Simulation summary

optB88-vdW gives wurtzite magnesium sulfide a frequency of the lowest Γ-point optical mode (negative values denote imaginary frequencies) of 94.72 1/cm.
PBE+D3 predicts that rhombohedral Al2NP (space group R3m, No. 160) (+0.5% uniaxial deformation along [11-20]) has a frequency of the lowest Γ-point optical mode (negative values denote imaginary frequencies) of 154.1 1/cm.
PET-OMat-S (machine-learned potential) gives trigonal WTi4CN4 (space group P3m1, No. 156) a frequency of the lowest Γ-point optical mode (negative values denote imaginary frequencies) of 82.07 1/cm.
PET-MAD-S 1.6 (machine-learned potential) gives CaY (space group Pm-3m) (-2% uniaxial strain along [110]) a frequency of the lowest Γ-point optical mode (negative values denote imaginary frequencies) of 171.3 1/cm.